[r2SCAN+rVV10] Sc4InN3 [P63/mmc]: bulk modulus = 146 GPa
[r2SCAN meta-GGA] Hf2ZrC3 [P-3m1], neutral C vacancy: change of the net moment by a vacancy = 0.00 μB
[r2SCAN+rVV10] SrAg6Si2 [P4/mmm]: elongation of the equilibrium shape = 1, flatness of the equilibrium shape = 1.05, share of the equilibrium shape on its main form of face = 41 %, mean surface energy of the equilibrium shape = 1.168 J/m², formation energy of a 5 nm particle = 0.018 eV per atom, sphericity of the equilibrium shape = 0.96
[HSEsol] Ba16Hf3Ti12SiO48 [I4mm]: net moment = 0.00 μB per atom